First-principles data

Crystal, Symmetry, Case, Functional, Remark, Result
lithium niobite (LiNbO2), R3m, "(11-20) surface plane, slab thickness = 7.2 Å", DFT (r2SCAN), -, ionization potential 3.23 eV
Cr2MnO8W, Cmmm, "(010) surface plane, slab thickness = 9.6 Å", hybrid DFT (HSE06), not the ground state; doubtful, calculated band gap 0.54 eV
Cu3Ga2Pd4, P-3m1, "(10-10) surface plane, slab thickness = 14.5 Å", DFT (r2SCAN), -, work function 4.57 eV
Cu2GeTe4Zn, I-4, "cobalt substituting for copper (Co_{Cu}) (site 2 of 2), on 1 of 10 sublattice sites", DFT (r2SCAN), -, lattice constant a 6.025 Å; lattice constant c 12.04 Å; mean distance from the doped site to its 4 nearest neighbours 2.568 Å; change in volume per atom 0.466 %
PtSi2Zr2, C2/m, "hafnium substituting for zirconium (Hf_{Zr}), on 1 of 14 sublattice sites", DFT-PBEsol, doubtful: it relaxed to a cell whose proportions differ from the given one's by over 8%, density of states within about 0.4 eV of the Fermi level 0.541 states/eV per atom
Cr2F8MnZn, C2/m, "(100) surface plane, slab thickness = 6.8 Å", PBEsol+DMFT, not the ground state, largest lasting moment of a d shell in the paramagnet 4.927 μB; largest instantaneous moment of a d shell 4.935 μB
Ca5Pd4Rh, P4/mmm, "(101) surface plane, slab thickness = 10.3 Å", rev-vdW-DF2, doubtful: it includes the strain energy of another functional's geometry, surface energy 1.16 J/m²
AgCN4H4, P-1, "neutral hydrogen vacancy (V_{H}) (site 3 of 4), supercell of 40 atoms", r2SCAN+D4, "doubtful: differences from other cells or methods may come from unequal k-meshes, smearings or other settings", largest spin moment on one atom 0.203 μB
Al3As7Ga4, R3, -, hybrid DFT (HSE06), -, calculated widest gap near the Fermi level 2.003 eV; calculated gap between filled and empty levels 2.003 eV
Nb2NiS4Se2, -, nanosheet, HISS, -, density of states within about 0.4 eV of the Fermi level 0.089 states/eV per atom
GaInLaY, -, "(110) surface slab, approx. thickness 8 Å, Tl instead of the outermost In", DFT (r2SCAN), -, calculated band gap 0.00 eV
SrSbAsO6, P312, "neutral O interstitial, 27-atom cell", DFT-PBEsol, -, calculated widest gap near the Fermi level 2.339 eV; calculated gap between filled and empty levels 2.339 eV